Calculated properties

GaN:Mg (layered hexagonal, planarity enforced, Mg = 12.5% of cations, compensating V_N = 4.17% of N sites), zero stress, one Ga42Mg6N46 special quasirandom structure (SQS)
functional: r2SCAN+rVV10
average Bader charge of Ga: 1.69 e
average Bader charge of Mg: 1.69 e
average Bader charge of N: -1.76 e

layered hexagonal phase of GaN with a scandium cation fraction of 33.3%, constrained to stay flat, wz (0001) in-plane lattice, ε_∥ = +3%, 1 SQS, Ga32Sc16N48
functional: r2SCAN+rVV10
average Bader charge of Ga: 1.68 e
average Bader charge of Sc: 1.89 e
average Bader charge of N: -1.75 e